DFT results

## AlInSr2O5 (space group Cmc2_1)
DFT (r2SCAN) results
Al rms displacement from equilibrium along a, ⟨u_a²⟩^(1/2), at 298 K: 0.064 angstrom
rms vibrational amplitude of Al in the b direction at 298 K: 0.088 angstrom
root mean square atomic displacement (Al, ∥ c, 298 K): 0.074 angstrom
O rms displacement from equilibrium along a, ⟨u_a²⟩^(1/2), at 298 K: 0.077 angstrom
rms vibrational amplitude of O in the b direction at 298 K: 0.089 angstrom
root mean square atomic displacement (O, ∥ c, 298 K): 0.086 angstrom

## Mn2GeS4 (space group Pnma)
DFT (r2SCAN) results
Mn rms displacement from equilibrium along a, ⟨u_a²⟩^(1/2), at 298 K: 0.115 angstrom
rms vibrational amplitude of Mn in the b direction at 298 K: 0.115 angstrom
root mean square atomic displacement (Mn, ∥ c, 298 K): 0.111 angstrom
Ge rms displacement from equilibrium along a, ⟨u_a²⟩^(1/2), at 298 K: 0.093 angstrom
rms vibrational amplitude of Ge in the b direction at 298 K: 0.095 angstrom
root mean square atomic displacement (Ge, ∥ c, 298 K): 0.078 angstrom

## VFr2Cl6 (space group I4/mmm)
r²SCAN+U+rVV10 results
root mean square atomic displacement (Fr, ∥ c, 298 K): 0.155 angstrom
square root of the mean-square displacement (MSD) of Fr along an axis normal to c at 298 K: 0.156 angstrom
root mean square atomic displacement (V, ∥ c, 298 K): 0.138 angstrom
square root of the mean-square displacement (MSD) of V along an axis normal to c at 298 K: 0.142 angstrom
root mean square atomic displacement (Cl, ∥ c, 298 K): 0.156 angstrom
square root of the mean-square displacement (MSD) of Cl along an axis normal to c at 298 K: 0.158 angstrom

## YBaF5 (space group C2/c)
DFT (r2SCAN) results
Ba rms displacement from equilibrium along a, ⟨u_a²⟩^(1/2), at 298 K: 0.083 angstrom
rms vibrational amplitude of Ba in the b direction at 298 K: 0.092 angstrom
root mean square atomic displacement (Ba, ∥ c, 298 K): 0.098 angstrom
Y rms displacement from equilibrium along a, ⟨u_a²⟩^(1/2), at 298 K: 0.077 angstrom
rms vibrational amplitude of Y in the b direction at 298 K: 0.076 angstrom
root mean square atomic displacement (Y, ∥ c, 298 K): 0.075 angstrom

## Cu2PrSi2 (space group I4/mmm)
DFT (r2SCAN) results
root mean square atomic displacement (Pr, ∥ c, 298 K): 0.074 angstrom
square root of the mean-square displacement (MSD) of Pr along an axis normal to c at 298 K: 0.063 angstrom
root mean square atomic displacement (Cu, ∥ c, 298 K): 0.077 angstrom
square root of the mean-square displacement (MSD) of Cu along an axis normal to c at 298 K: 0.090 angstrom
root mean square atomic displacement (Si, ∥ c, 298 K): 0.074 angstrom
square root of the mean-square displacement (MSD) of Si along an axis normal to c at 298 K: 0.074 angstrom

## LaPtAlO6 (space group P312)
DFT (r2SCAN) results
root mean square atomic displacement (La, ∥ c, 298 K): 0.068 angstrom
square root of the mean-square displacement (MSD) of La along an axis normal to c at 298 K: 0.100 angstrom
root mean square atomic displacement (Pt, ∥ c, 298 K): 0.068 angstrom
square root of the mean-square displacement (MSD) of Pt along an axis normal to c at 298 K: 0.060 angstrom
root mean square atomic displacement (Al, ∥ c, 298 K): 0.086 angstrom
square root of the mean-square displacement (MSD) of Al along an axis normal to c at 298 K: 0.070 angstrom

## MgV2O6 (space group C2/m)
DFT (r2SCAN) results
Mg rms displacement from equilibrium along a, ⟨u_a²⟩^(1/2), at 298 K: 0.096 angstrom
rms vibrational amplitude of Mg in the b direction at 298 K: 0.098 angstrom
root mean square atomic displacement (Mg, ∥ c, 298 K): 0.091 angstrom
V rms displacement from equilibrium along a, ⟨u_a²⟩^(1/2), at 298 K: 0.087 angstrom
rms vibrational amplitude of V in the b direction at 298 K: 0.067 angstrom
root mean square atomic displacement (V, ∥ c, 298 K): 0.069 angstrom

## In2BaTe4 (space group Cccm)
r²SCAN+rVV10 results
Ba rms displacement from equilibrium along a, ⟨u_a²⟩^(1/2), at 298 K: 0.155 angstrom
rms vibrational amplitude of Ba in the b direction at 298 K: 0.122 angstrom
root mean square atomic displacement (Ba, ∥ c, 298 K): 0.123 angstrom
In rms displacement from equilibrium along a, ⟨u_a²⟩^(1/2), at 298 K: 0.107 angstrom
rms vibrational amplitude of In in the b direction at 298 K: 0.140 angstrom
root mean square atomic displacement (In, ∥ c, 298 K): 0.145 angstrom

## WBa2O5 (space group Pnma)
DFT (r2SCAN) results
O rms displacement from equilibrium along a, ⟨u_a²⟩^(1/2), at 298 K: 0.107 angstrom
rms vibrational amplitude of O in the b direction at 298 K: 0.106 angstrom
root mean square atomic displacement (O, ∥ c, 298 K): 0.100 angstrom

## GaSnO4B (space group Pnma)
DFT (r2SCAN) results
Ga rms displacement from equilibrium along a, ⟨u_a²⟩^(1/2), at 298 K: 0.078 angstrom
rms vibrational amplitude of Ga in the b direction at 298 K: 0.057 angstrom
root mean square atomic displacement (Ga, ∥ c, 298 K): 0.072 angstrom
Sn rms displacement from equilibrium along a, ⟨u_a²⟩^(1/2), at 298 K: 0.085 angstrom
rms vibrational amplitude of Sn in the b direction at 298 K: 0.080 angstrom
root mean square atomic displacement (Sn, ∥ c, 298 K): 0.074 angstrom

## LiZn(SO4)F (space group Pnma)
DFT (r2SCAN) results
Li rms displacement from equilibrium along a, ⟨u_a²⟩^(1/2), at 298 K: 0.157 angstrom
rms vibrational amplitude of Li in the b direction at 298 K: 0.134 angstrom
root mean square atomic displacement (Li, ∥ c, 298 K): 0.123 angstrom
Zn rms displacement from equilibrium along a, ⟨u_a²⟩^(1/2), at 298 K: 0.094 angstrom
rms vibrational amplitude of Zn in the b direction at 298 K: 0.080 angstrom
root mean square atomic displacement (Zn, ∥ c, 298 K): 0.120 angstrom

## HfCo2Si2 (space group I4/mmm)
DFT (r2SCAN) results
root mean square atomic displacement (Hf, ∥ c, 298 K): 0.070 angstrom
square root of the mean-square displacement (MSD) of Hf along an axis normal to c at 298 K: 0.063 angstrom
root mean square atomic displacement (Co, ∥ c, 298 K): 0.064 angstrom
square root of the mean-square displacement (MSD) of Co along an axis normal to c at 298 K: 0.053 angstrom
root mean square atomic displacement (Si, ∥ c, 298 K): 0.058 angstrom
square root of the mean-square displacement (MSD) of Si along an axis normal to c at 298 K: 0.061 angstrom

## Gd2Ge2O7 (gadolinium pyrogermanate) (space group P4_12_12)
DFT (r2SCAN) results
root mean square atomic displacement (Gd, ∥ c, 298 K): 0.069 angstrom
square root of the mean-square displacement (MSD) of Gd along an axis normal to c at 298 K: 0.068 angstrom
root mean square atomic displacement (Ge, ∥ c, 298 K): 0.071 angstrom
square root of the mean-square displacement (MSD) of Ge along an axis normal to c at 298 K: 0.064 angstrom
root mean square atomic displacement (O, ∥ c, 298 K): 0.093 angstrom
square root of the mean-square displacement (MSD) of O along an axis normal to c at 298 K: 0.094 angstrom

## InOCl (indium oxychloride) (space group Pmmn)
r²SCAN+rVV10 results
In rms displacement from equilibrium along a, ⟨u_a²⟩^(1/2), at 298 K: 0.075 angstrom
rms vibrational amplitude of In in the b direction at 298 K: 0.073 angstrom
root mean square atomic displacement (In, ∥ c, 298 K): 0.110 angstrom
O rms displacement from equilibrium along a, ⟨u_a²⟩^(1/2), at 298 K: 0.084 angstrom
rms vibrational amplitude of O in the b direction at 298 K: 0.073 angstrom
root mean square atomic displacement (O, ∥ c, 298 K): 0.117 angstrom

## CdSrOS (space group P6_3mc)
DFT (r2SCAN) results
root mean square atomic displacement (Sr, ∥ c, 298 K): 0.117 angstrom
square root of the mean-square displacement (MSD) of Sr along an axis normal to c at 298 K: 0.090 angstrom
root mean square atomic displacement (Cd, ∥ c, 298 K): 0.103 angstrom
square root of the mean-square displacement (MSD) of Cd along an axis normal to c at 298 K: 0.116 angstrom
root mean square atomic displacement (O, ∥ c, 298 K): 0.102 angstrom
square root of the mean-square displacement (MSD) of O along an axis normal to c at 298 K: 0.102 angstrom

## Dy-211 (CuDy2BaO5)
DFT (r2SCAN) results
Cu rms displacement from equilibrium along a, ⟨u_a²⟩^(1/2), at 298 K: 0.068 angstrom
rms vibrational amplitude of Cu in the b direction at 298 K: 0.063 angstrom
root mean square atomic displacement (Cu, ∥ c, 298 K): 0.070 angstrom
O rms displacement from equilibrium along a, ⟨u_a²⟩^(1/2), at 298 K: 0.080 angstrom
rms vibrational amplitude of O in the b direction at 298 K: 0.081 angstrom
root mean square atomic displacement (O, ∥ c, 298 K): 0.084 angstrom

## Mg3CaCs4F12 (space group R-3m)
DFT (r2SCAN) results
root mean square atomic displacement (Cs, ∥ c, 298 K): 0.125 angstrom
square root of the mean-square displacement (MSD) of Cs along an axis normal to c at 298 K: 0.112 angstrom
root mean square atomic displacement (Ca, ∥ c, 298 K): 0.086 angstrom
square root of the mean-square displacement (MSD) of Ca along an axis normal to c at 298 K: 0.085 angstrom
root mean square atomic displacement (Mg, ∥ c, 298 K): 0.083 angstrom
square root of the mean-square displacement (MSD) of Mg along an axis normal to c at 298 K: 0.094 angstrom

## Ga2Mg2Se4S (space group P-3m1)
r²SCAN+rVV10 results
root mean square atomic displacement (S, ∥ c, 298 K): 0.096 angstrom
square root of the mean-square displacement (MSD) of S along an axis normal to c at 298 K: 0.100 angstrom

## Mg2CuO3 (space group C2/m)
DFT (r2SCAN) results
Cu rms displacement from equilibrium along a, ⟨u_a²⟩^(1/2), at 298 K: 0.061 angstrom
rms vibrational amplitude of Cu in the b direction at 298 K: 0.061 angstrom
root mean square atomic displacement (Cu, ∥ c, 298 K): 0.074 angstrom
Mg rms displacement from equilibrium along a, ⟨u_a²⟩^(1/2), at 298 K: 0.067 angstrom
rms vibrational amplitude of Mg in the b direction at 298 K: 0.063 angstrom
root mean square atomic displacement (Mg, ∥ c, 298 K): 0.071 angstrom

## CuNi2Ti (space group Pmmn)
DFT (r2SCAN) results
Cu rms displacement from equilibrium along a, ⟨u_a²⟩^(1/2), at 298 K: 0.073 angstrom
rms vibrational amplitude of Cu in the b direction at 298 K: 0.067 angstrom
root mean square atomic displacement (Cu, ∥ c, 298 K): 0.075 angstrom

## PaPtMnO6 (space group C2/c)
DFT (r2SCAN) results
Pa rms displacement from equilibrium along a, ⟨u_a²⟩^(1/2), at 298 K: 0.059 angstrom
rms vibrational amplitude of Pa in the b direction at 298 K: 0.058 angstrom
root mean square atomic displacement (Pa, ∥ c, 298 K): 0.086 angstrom
O rms displacement from equilibrium along a, ⟨u_a²⟩^(1/2), at 298 K: 0.078 angstrom
rms vibrational amplitude of O in the b direction at 298 K: 0.081 angstrom
root mean square atomic displacement (O, ∥ c, 298 K): 0.084 angstrom

## RhCa4O6 (space group R-3c)
DFT (r2SCAN) results
root mean square atomic displacement (Ca, ∥ c, 298 K): 0.075 angstrom
square root of the mean-square displacement (MSD) of Ca along an axis normal to c at 298 K: 0.083 angstrom
root mean square atomic displacement (Rh, ∥ c, 298 K): 0.053 angstrom
square root of the mean-square displacement (MSD) of Rh along an axis normal to c at 298 K: 0.060 angstrom
root mean square atomic displacement (O, ∥ c, 298 K): 0.076 angstrom
square root of the mean-square displacement (MSD) of O along an axis normal to c at 298 K: 0.089 angstrom

## MgAg2F8 (space group P2_1/c)
DFT (r2SCAN) results
F rms displacement from equilibrium along a, ⟨u_a²⟩^(1/2), at 298 K: 0.129 angstrom
rms vibrational amplitude of F in the b direction at 298 K: 0.152 angstrom
root mean square atomic displacement (F, ∥ c, 298 K): 0.125 angstrom

## C4H14Al2N2O10P2 (space group P2_1/c)
r²SCAN+rVV10 results
P rms displacement from equilibrium along a, ⟨u_a²⟩^(1/2), at 298 K: 0.093 angstrom
rms vibrational amplitude of P in the b direction at 298 K: 0.079 angstrom
root mean square atomic displacement (P, ∥ c, 298 K): 0.079 angstrom
O rms displacement from equilibrium along a, ⟨u_a²⟩^(1/2), at 298 K: 0.124 angstrom
rms vibrational amplitude of O in the b direction at 298 K: 0.101 angstrom
root mean square atomic displacement (O, ∥ c, 298 K): 0.105 angstrom

## Cr3YBa2O7 (space group Pmmm)
r²SCAN+U results
Ba rms displacement from equilibrium along a, ⟨u_a²⟩^(1/2), at 298 K: 0.074 angstrom
rms vibrational amplitude of Ba in the b direction at 298 K: 0.071 angstrom
root mean square atomic displacement (Ba, ∥ c, 298 K): 0.073 angstrom
Y rms displacement from equilibrium along a, ⟨u_a²⟩^(1/2), at 298 K: 0.063 angstrom
rms vibrational amplitude of Y in the b direction at 298 K: 0.066 angstrom
root mean square atomic displacement (Y, ∥ c, 298 K): 0.065 angstrom

## Ni3Cs4F10 (space group Cmce)
r²SCAN+U results
Cs rms displacement from equilibrium along a, ⟨u_a²⟩^(1/2), at 298 K: 0.121 angstrom
rms vibrational amplitude of Cs in the b direction at 298 K: 0.123 angstrom
root mean square atomic displacement (Cs, ∥ c, 298 K): 0.144 angstrom
Ni rms displacement from equilibrium along a, ⟨u_a²⟩^(1/2), at 298 K: 0.096 angstrom
rms vibrational amplitude of Ni in the b direction at 298 K: 0.101 angstrom
root mean square atomic displacement (Ni, ∥ c, 298 K): 0.093 angstrom

## Fe3MnO5 (space group Cmcm)
r²SCAN+U results
O rms displacement from equilibrium along a, ⟨u_a²⟩^(1/2), at 298 K: 0.076 angstrom
rms vibrational amplitude of O in the b direction at 298 K: 0.076 angstrom
root mean square atomic displacement (O, ∥ c, 298 K): 0.077 angstrom

## AgCuPtO4 (space group C2/m)
DFT (r2SCAN) results
Pt rms displacement from equilibrium along a, ⟨u_a²⟩^(1/2), at 298 K: 0.068 angstrom
rms vibrational amplitude of Pt in the b direction at 298 K: 0.056 angstrom
root mean square atomic displacement (Pt, ∥ c, 298 K): 0.070 angstrom
O rms displacement from equilibrium along a, ⟨u_a²⟩^(1/2), at 298 K: 0.088 angstrom
rms vibrational amplitude of O in the b direction at 298 K: 0.078 angstrom
root mean square atomic displacement (O, ∥ c, 298 K): 0.085 angstrom

## Cu3ZnO6H6Cl2 (space group R-3m)
DFT (r2SCAN) results
root mean square atomic displacement (H, ∥ c, 298 K): 0.175 angstrom
square root of the mean-square displacement (MSD) of H along an axis normal to c at 298 K: 0.149 angstrom
root mean square atomic displacement (Cl, ∥ c, 298 K): 0.108 angstrom
square root of the mean-square displacement (MSD) of Cl along an axis normal to c at 298 K: 0.124 angstrom

## GaGd3O6 (space group Cmc2_1)
DFT (r2SCAN) results
O rms displacement from equilibrium along a, ⟨u_a²⟩^(1/2), at 298 K: 0.082 angstrom
rms vibrational amplitude of O in the b direction at 298 K: 0.079 angstrom
root mean square atomic displacement (O, ∥ c, 298 K): 0.076 angstrom

## TiAsTe (space group Immm)
DFT (r2SCAN) results
Te rms displacement from equilibrium along a, ⟨u_a²⟩^(1/2), at 298 K: 0.073 angstrom
rms vibrational amplitude of Te in the b direction at 298 K: 0.069 angstrom
root mean square atomic displacement (Te, ∥ c, 298 K): 0.069 angstrom

## SnSrS3 (space group Pnma)
DFT (r2SCAN) results
Sr rms displacement from equilibrium along a, ⟨u_a²⟩^(1/2), at 298 K: 0.118 angstrom
rms vibrational amplitude of Sr in the b direction at 298 K: 0.090 angstrom
root mean square atomic displacement (Sr, ∥ c, 298 K): 0.110 angstrom
Sn rms displacement from equilibrium along a, ⟨u_a²⟩^(1/2), at 298 K: 0.094 angstrom
rms vibrational amplitude of Sn in the b direction at 298 K: 0.083 angstrom
root mean square atomic displacement (Sn, ∥ c, 298 K): 0.090 angstrom